DFT results

When rhombohedral RbNaLu2Se4 (space group R-3m, No. 166) is calculated with r2SCAN+rVV10, the magnetic moment is 0.00 Bohr magnetons per atom.
When hexagonal K2Pt (space group P63/mmc, No. 194) is calculated with r2SCAN+rVV10, the magnetic moment is 0.00 Bohr magnetons per atom.
When tetragonal NpPt2GeSi (space group P4/nmm, No. 129) is calculated with r²SCAN, the magnetic moment is 0.00 Bohr magnetons per atom.
We ran HSE06 on triclinic Li2LuYO4 (space group P-1, No. 2) and found that its magnetic moment is 0.00 Bohr magnetons per atom.
We ran r²SCAN on tetragonal RuNbO4 (space group I41md, No. 109) and found that its magnetic moment is 0.17 Bohr magnetons per atom.
We ran r²SCAN on Li3OsIr2 (space group P63/mmc) and found that its magnetic moment is 0.00 Bohr magnetons per atom.
When triclinic gallium phosphate (space group P1, No. 1) is calculated with r²SCAN, the magnetic moment is 0.00 Bohr magnetons per atom.
When hexagonal LiErSn (space group P63mc, No. 186) is calculated with PBE (remark: 4f moments left out), the magnetic moment is 0.00 Bohr magnetons per atom.
We ran r²SCAN on cubic Rb2CuFeF6 (space group Fm-3m, No. 225) and found that its magnetic moment is 0.00 Bohr magnetons per atom.
When trigonal Ca2Mn2AsBr5 (space group P-3m1, No. 164) is calculated with r2SCAN+U+rVV10, the magnetic moment is 0.00 Bohr magnetons per atom.
When orthorhombic Tl2CuMnCl6 (space group Pbam, No. 55) is calculated with r2SCAN+rVV10, the magnetic moment is 0.40 Bohr magnetons per atom.
When monoclinic sodium lutetium tungstate (space group C2/c, No. 15) is calculated with PBEsol, the magnetic moment is 0.00 Bohr magnetons per atom.
We ran r2SCAN+rVV10 on trigonal Rb2ThBr6 (space group P-3m1, No. 164) and found that its magnetic moment is 0.00 Bohr magnetons per atom.
When LiLa (space group P-6m2) is calculated with PBE, the magnetic moment is 0.00 Bohr magnetons per atom.
We ran r2SCAN+rVV10 on pyrite-type palladium diantimonide and found that its magnetic moment is 0.00 Bohr magnetons per atom.
When orthorhombic ThMn2BiN (space group Cmcm, No. 63) is calculated with r2SCAN+rVV10, the magnetic moment is 0.00 Bohr magnetons per atom.